Computed values

## Al3GaO6 in Cm
HSE06 hybrid DFT results
remark: doubtful: it includes the strain energy of another functional's geometry
energy relative to the composition-weighted average of Ga2O3 and Al2O3 in their C2/m forms: 13.85 meV per atom